Computed values

[PBE perturbation theory with r²SCAN-D4 force constants] beryllium ZIF whose ligands have Cl, N and N at positions 2, 4 and 5, respectively: low-frequency dielectric constant = 2.07
[PBE-D4] Mg-ZIF with F at the 2-, 4- and 5-positions of the linker: low-frequency dielectric constant = 1.87, mass density = 1.03 g/cm^3, largest cavity diameter (LCD) = 10.5 angstrom
[PBE perturbation theory for the electronic part and Born charges, with r²SCAN-D4 force constants] ZSM-22-type SiGeO₄ (TON) with 2 CF₂ linkages: low-frequency dielectric constant = 4.09
[PBE perturbation theory for the electronic part and Born charges, with r²SCAN-D4 force constants] LAU-type SiO2 with 6 S bridges: low-frequency dielectric constant = 3.82